{"compound": "hexagonal Pd₂Si", "space_group": "P-62m", "system": "vacancy-assisted nickel migration, substitutional on the Pd site, paired with a Pd vacancy, chemical potentials limited by the elemental phases or spontaneous vacancy formation, competing compounds neglected", "method": "RPBE on r2SCAN geometries", "remark": "the same calculation in r2SCAN missed its lab check; diffusion in real samples may be far faster", "Ea for diffusion, equilibrium cv, Pd-rich [eV]": 2.42, "Ea for diffusion, equilibrium cv, Si-rich [eV]": 1.43}
{"compound": "gaseous AsMe2(SMe)", "system": "name: (methanethiolato)dimethylarsine", "method": "G0W0@ωB97X-D3(BJ)//ωB97X-D3(BJ)", "remark": "not checked against measurements", "binding energy of occupied level 10, counted from the highest, with levels of like energy grouped [eV]": 20.3, "binding energy of occupied level 11, counted from the highest, with levels of like energy grouped [eV]": 22.3, "binding energy of occupied level 12, counted from the highest, with levels of like energy grouped [eV]": 23.3, "binding energy of occupied level 13, counted from the highest, with levels of like energy grouped [eV]": 24.2}
{"compound": "amorphous In₂O₃ with an amorphous HfO₂ overlayer", "system": "added N atom (bonded to 1 O at 1.46 Å, 1 In at 2.08 Å and 2 Hf at 2.16 to 2.52 Å; 0.4 Å into the amorphous In2O3 from the interface) at an O vacancy with 2 N in place of 2 O beside it (charge +2; 0.6 Å into the amorphous In2O3 from the interface) in a stack", "method": "HSE06", "remark": "one small model of the interface; includes a wider rearrangement of the stack", "ground-state IAO charge of N [e]": -0.57}
{"compound": "hydrogen-covered Si(001) with a (2×1) reconstruction", "system": "reaction CH3(g) + H* → CH4(g) (abstraction by a radical) at a surface Ge atom next to Si, periodic cell with a 2.36 nm² cross section", "method": "r2SCAN+rVV10", "remark": "this method missed its lab check on barriers", "E_act (adsorbed reactants → TS) [eV]": 0.03, "TS energy relative to isolated reactants [eV]": -0.08, "Ea,rev (from adsorbed products) [eV]": 1.51, "largest energy rise from any state to any later state along the reaction coordinate, including product desorption [eV]": 0.13}
{"compound": "dissociation of adsorbed SiBr₂Cl₂ into adsorbed SiBrCl₂ and adsorbed Br on the Si-terminated (021) surface of ZrSi₂ (c < a < b setting)", "method": "harmonic transition-state theory on optB88-vdW//rev-vdW-DF2", "remark": "the same calculation in rev-vdW-DF2 missed its lab check on barriers; DFT didn't follow the whole path", "log10(kf/s⁻¹) at 200 °C": 10.1, "log10(kf/s⁻¹) at 300 °C": 10.5, "log10(kf/s⁻¹) at 400 °C": 10.8, "log10(k_rev/s⁻¹) at 300 °C, per site at unit coverages": -4.9, "base-10 logarithm of the reactive sticking coefficient at 300 °C": -1.9}
{"compound": "pristine monoclinic ZrO₂(-111)", "system": "F atom (bonded to C, and to Zr of the surface) of intact adsorbed CHF3, adsorbed at a surface density of 0.75 × 10¹⁴ per cm²", "method": "r2SCAN on r2SCAN+rVV10 geometries", "Q_Bader of F (ground state) [e]": -0.68, "Q_Bader of F (final state, incl. core-hole charge) [e]": 0.04, "change in adsorbate Bader electron population from the ground state to the core-hole state (overestimates electron transfer)": 0.10}
{"compound": "SiO2 on the polar faces of GaN", "system": "N atom (bonded to 1 O at 1.49 Å and 2 Ga at 1.94 to 1.95 Å; bonded to the added O; 1.0 Å into the GaN from the interface at the Ga face (0001) of GaN) at a Ga dangling bond (backed by three N) with added O (charge +1; 0.3 Å into the GaN from the interface at the Ga face (0001) of GaN) in a stack", "method": "HSE06 ΔSCF", "remark": "atoms' shifts narrowly missed their lab check; one small model of the interface", "ΔBE(N 1s) vs. the interior average of defect-free GaN [eV]": 2.11}
{"compound": "an O vacancy in amorphous Sn-Zn oxide (Sn:Zn = 1:1)", "system": "mean over sites, Fermi level at the conduction band minimum, against ½O2", "method": "r²SCAN", "remark": "a learned potential made the glass; not checked against measurements", "formation energy in charge state +2 [eV]": 2.95}
{"compound": "In-adatom-stabilized clean InN(0001)-(2×2) surface", "system": "reaction SiH2Cl2(g) → SiH2Cl* + Cl* (dissociative adsorption; SiH2Cl goes to the In adatom and Cl to the In rest atom) at an adatom and the nearest rest atom (bare In and bare In), 1.30 nm² slab cell", "method": "RPBE//r2SCAN+rVV10", "remark": "r2SCAN+rVV10 missed its lab check on barriers; a lower path may exist; the path was followed in a higher electronic state", "barrier height referenced to the adsorbed state [eV]": 0.63, "overall reaction barrier, maximum energy rise from any state to a subsequent state [eV]": 0.88}
{"compound": "breaking of the Ge-O bond by aqueous F⁻ in germanium silicate modeled as the cluster GeF₃-OSi(OH)₃", "system": "3 additional explicit water molecules, 1 M etchant, associative mechanism", "method": "ωB97M-V/C-PCM//B3LYP-D4", "remark": "this method missed its lab check", "fourth transition-state free energy with respect to infinitely separated reactants (germanium–oxygen bond cleavage, 25 °C) [kJ mol⁻¹]": -64.2, "ΔGPC relative to isolated reactants (T = 25 °C) [kJ mol⁻¹]": -94.6}
{"compound": "amorphous indium-gallium oxide (1:5 In:Ga)", "system": "O atom (bonded to 1 In and 2 Ga; 3.85 Å from the defect) at an O vacancy (charge +2; the missing O was bonded to 1 In and 2 Ga; nearest metals Ga at 2.1 Å, Ga at 2.4 Å, In at 2.5 Å, Ga at 3.6 Å and Ga at 3.6 Å)", "method": "HSE06 on r2SCAN geometries", "remark": "such values missed their lab check; a learned potential made the glass; includes a lasting rearrangement of the glass", "C_Q(¹⁷O) [MHz]": 4.87}
{"compound": "amorphous gallium-zinc oxide (2:1 Ga:Zn)", "system": "O atom (bonded to 2 Ga and 1 Zn; 2.92 Å from the defect) at an O vacancy holding one H (charge -1; as H on metal; the missing O was bonded to 3 Ga; nearest metals Ga at 1.5 Å, Ga at 1.7 Å, Ga at 2.1 Å, Zn at 3.6 Å and Ga at 3.6 Å)", "method": "r²SCAN", "remark": "not checked against measurements; a learned potential made the glass; metals trap two of the electrons; without the cell's charged background, about 0.2 eV higher per unit of positive charge; with the core hole its sign may differ", "O 1s binding energy shift without final-state effects, relative to the O average in the defect-free film [eV]": -0.59, "O 1s BE shift (initial state only, same atom, defective minus pristine) [eV]": -0.15}
{"compound": "theta-Al₂O₃", "space_group": "C2/m", "system": "nitrogen–vacancy defect pair (N_O–V_Al), charge -3, spin 1/2, on the Al site with 4 O at a mean 1.77 Å and the O site with 3 Al at a mean 1.83 Å, about Cs symmetry, nucleus: Al with 4 O at 1.75 to 1.78 Å, 4.25 Å from the atom with the most spin", "method": "r2SCAN on HSE06 geometries", "²⁷Al quadrupolar coupling constant [MHz]": 4.91, "spin density integrated over the atom's Voronoi cell [electrons]": 0.002}
{"compound": "trigonal Al₃Pt₂", "space_group": "P-3m1", "system": "free-standing (0001) slab, 2.08 nm thick,, atomic layers: 20, termination: Al on Pt (both faces), unrelaxed first interlayer spacing: 0.97 Å, temperature: 300 K, current direction: [1-100]", "method": "RPBE on rescaled r2SCAN geometries", "remark": "not checked against measurements", "ballistic conductance per unit width [G₀/nm]": 12.3, "ballistic conductance per unit cross-sectional area [×10¹⁵ S/m²]": 0.453, "(G_bal/A)/(G_bal/A)_bulk": 0.953, "fraction of bulk conductivity at the same constant scattering time": 0.926}
{"compound": "AsGa", "system": "oxygen–silicon defect pair (O_As–Si_Ga), charge +1, spin 1/2, about C1 symmetry, nucleus: O with 1 Si at 1.62 Å and 1 Ga at 1.98 Å, part of the defect, 3.08 Å from the atom with the most spin", "method": "DD-PBE0 on HSE06 geometries", "remark": "this charge is never the stable one", "Fermi contact hyperfine coupling a_iso of ¹⁷O [MHz]": -88.1, "¹⁷O anisotropic hfi parameter (A∥ − a)/2 [MHz]": -4.36, "eQV_zz/h at the ¹⁷O nucleus [MHz]": -5.60, "spin density integrated over the atom's Voronoi cell [electrons]": 0.072}
{"compound": "amorphous gallium-zinc oxide (1:5 Ga:Zn)", "system": "O atom (bonded to 4 Zn; 3.18 Å from the defect) at an O vacancy (charge 0; the missing O was bonded to 1 Ga and 2 Zn; nearest metals Zn at 1.6 Å, Zn at 1.6 Å, Ga at 2.4 Å, Zn at 2.7 Å and Zn at 2.8 Å)", "method": "r²SCAN", "remark": "not checked against measurements; a learned potential made the glass; with the core hole its sign may differ", "O 1s binding energy shift without final-state effects, relative to the O average in the defect-free film [eV]": -0.20, "O 1s BE shift (initial state only, same atom, defective minus pristine) [eV]": -0.18}
{"compound": "NO adsorbed on the Mo(110) surface with 2.3 preadsorbed Cp ligands per nm²", "system": "simulation cell of 1.75 nm² in the surface plane", "method": "RPBE//rev-vdW-DF2", "remark": "the same calculation in rev-vdW-DF2 missed its lab check on clean surfaces; the clean surface's cell may differ in width", "change in adsorption energy relative to the clean surface (positive = weaker binding) [eV]": 0.09}
{"compound": "amorphous Ga-Zn oxide (Ga:Zn = 5:1)", "system": "O atom (bonded to 2 Ga and 1 Zn; 3.73 Å from the defect) at interstitial H (charge +1; as a hydroxyl; nearest metals Ga at 2.4 Å, Ga at 2.5 Å, Ga at 2.5 Å, Zn at 3.0 Å and Ga at 3.1 Å)", "method": "r²SCAN", "remark": "not checked against measurements; a learned potential made the glass; without the cell's charged background, about 0.2 eV higher per unit of positive charge; with the core hole its sign may differ", "O 1s binding energy shift without final-state effects, relative to the O average in the defect-free film [eV]": -0.08, "O 1s BE shift (initial state only, same atom, defective minus pristine) [eV]": 0.03}
{"compound": "deprotonation of [Pt(C₆H₅N₃)(H₂O)₃]²⁺ in water to give [Pt(C₆H₅N₃)(OH)(H₂O)₂]⁺ and H⁺", "system": "ligand, in any protonation state: benzotriazole", "method": "PBE0-D3(BJ)/SMD//B3LYP-D4 with 12 explicit outer waters", "remark": "the same calculation in ωB97M-V/SMD missed its lab check; the method's mean absolute error on like measurements is 2.2 log units", "pK_a at 25 °C": 3.2}
{"compound": "C₂H₂ on Al-terminated Ni₂Al₃(10-11)", "method": "optB88-vdW//rev-vdW-DF2", "remark": "the same calculation in rev-vdW-DF2 missed its lab check on binding energies", "G_ads (harmonic), 10 Pa, 200 °C [eV]": -1.70, "G_ads (harmonic), 10 Pa, 300 °C [eV]": -1.44, "G_ads (harmonic), 10 Pa, 400 °C [eV]": -1.18}
{"compound": "surface step Ir(acac)(CO)₂* → Ir(acac)(CO)* + CO* on B-precovered Ir(111) (23.0 B/nm²)", "system": "1.61 nm² cell, acac: acetylacetonate", "method": "harmonic transition-state theory on r2SCAN+rVV10//rev-vdW-DF2", "remark": "the same calculation in rev-vdW-DF2 missed its lab check on clean surfaces' barriers; the layer has a lower arrangement that the search missed; the barrier may be far too high, as the path may not begin at the reactant's lowest pose; the surface itself rearranges; the search may have missed a lower arrangement of the layer; may be too fast, as any rise to the separated fragments isn't counted", "log10(kf/s⁻¹) at 200 °C": 6.0, "log10(kf/s⁻¹) at 300 °C": 7.5, "log10(kf/s⁻¹) at 400 °C": 8.6, "base-10 logarithm of the reactive sticking coefficient at 300 °C": 0.0}
{"compound": "amorphous indium-gallium oxide (1:2 In:Ga)", "system": "O atom (bonded to 1 In and 2 Ga; 2.83 Å from the defect) at interstitial H (charge -1; as H on metal; nearest metals Ga at 1.7 Å, In at 2.1 Å, Ga at 2.5 Å, Ga at 3.1 Å and Ga at 3.4 Å)", "method": "r²SCAN", "remark": "not checked against measurements; a learned potential made the glass; usually not the lowest form at this charge; without the cell's charged background, about 0.2 eV higher per unit of positive charge; with the core hole its sign may differ", "O 1s binding energy shift without final-state effects, relative to the O average in the defect-free film [eV]": -0.52, "O 1s BE shift (initial state only, same atom, defective minus pristine) [eV]": -0.03}
{"compound": "alpha-BeO", "system": "carbon on the beryllium site, q = -2, C displaced from the lattice site on relaxation, similar to a vacancy–interstitial complex", "method": "r²SCAN", "C self-force constant along the softest principal axis [eV/Å²]": 9.7, "intermediate principal value of the onsite force-constant tensor Φii of the carbon atom [eV/Å²]": 31.2, "on-site IFC of C (stiffest axis) [eV/Å²]": 69.8}
{"compound": "intermediate 3 for Ge-O bond breaking by aqueous F⁻ in the GeO model cluster Ge(OH)-OGeOH", "system": "3 further explicit waters, etchant at 1 mol/L, associative path; at this point: adduct", "method": "ωB97M-V/SMD//B3LYP-D4", "Ge(central)–O(leaving) Wiberg index": 0.44, "IAO partial charge of the central Ge [e]": 0.84, "IAO partial charge of the leaving oxygen atom [e]": -0.76}